DFT results

counterpoise-corrected MP2/CBS with CCSD(T) correction for pairs and strains predicts that the system (HF)3(H2S)(NH2F) has a binding per molecule of 27.4 kJ/mol. counterpoise-corrected MP2/CBS with CCSD(T) correction for pairs and strains predicts that the system (HF)(HBr)3(H2O) has a binding per molecule of 17.2 kJ/mol.